Computed values

Crystal & Symmetry & Case & Functional & Remark & Result \\
\hline
TiGaO3 & R3c & - & revTPSS & - & magnetization M 0.20 μB per atom \\
ordered Zr0.2Ti0.8N & Immm & - & SevenNet-l3i5 (machine-learned potential) & - & ΔHf -1.72 eV/atom \\
Hf3ZrSeS7 & - & sheet & rev-vdW-DF2 & - & valence band maximum below the vacuum level 6.46 eV \\
Mg3Zn2CdTe6 & P31m & - & PBEsol+D3 & - & directionally averaged hole effective mass (harmonic mean) 0.276 m₀ \\
Hf2ZrS2Se4 & Cm & - & PBE+D3(BJ) & - & a-axis length 13.55 angstrom; b-axis length 3.688 angstrom; c lattice constant 8.731 angstrom; ρ_calc 6.524 g/cc; average nearest-neighbour interatomic distance 2.594 angstrom; lattice angle β of the conventional cell 105.0 degrees \\
Mg2ZnHgSeTe3 & Aem2 & - & mBJ & - & directionally averaged hole effective mass (harmonic mean) 0.379 m₀ \\
chalcopyrite AgInSe2 & I-42d & neutral In vacancy, 32-atom cell, from the pure elements & DFT (PBEsol) & - & E_form 3.29 eV \\
Pt3Au2Ag & Amm2 & (010) surface, d_slab = 5.5 Å & DFT (PBEsol) & - & specific surface energy 1.57 J/m^2 \\
GdGaO3 & C2/m & (001) surface, d_slab = 17.3 Å & DFT (PBEsol) & - & magnetization M 1.40 μB per atom \\
YGa2 & - & (11-20) film, ca. 8 Å thick & optB88-vdW & doubtful & D(E) averaged from about 0.2 eV below to about 0.2 eV above EF 0.749 states/eV per atom \\
In2WO6 & P42/mnm & (001) surface, d_slab = 14.5 Å & DFT (PBE) & - & electron affinity (EA) 3.51 eV \\
HfSeTe & P3m1 & neutral Hf-site vacancy (V_Hf), supercell size: 27 atoms & PBE+D3(BJ) & - & average outward displacement of the defect's nearest neighbors 0.002 angstrom; largest displacement of a host atom 0.070 angstrom \\